Calculated properties

| compound | system | theory | remark | polarisation along the film normal at mid-thickness as a proportion of its bulk value [%] |
|---|---|---|---|---|
| ferroelectric o-phase (Pca21) Hf0.5Zr0.5O2 (001) layer between two grounded Ti-terminated TiN (111) contacts | 8 cation planes thick, ordered alloy, rock-salt TiN strained to the film, abrupt single-domain model, polarization relative to cubic fluorite, Pt in place of the metal of the electrode's first plane at the top interface, polarized toward the top interface | r²SCAN+rVV10 | not checked against measurements; an electrode reconstructed | 126 |
| metal-ferroelectric-metal stack of (111)-oriented Pca2_1 Hf0.5Zr0.5O2 and Ir(111) electrodes at zero bias | 6 cation planes thick, ordered alloy, fcc Ir strained to fit the film, abrupt single-domain model, polarization counted from cubic fluorite, with 1/2 F added for each outermost cation at its top interface, polarized toward the top interface | r²SCAN+rVV10 | not checked against measurements | 118 |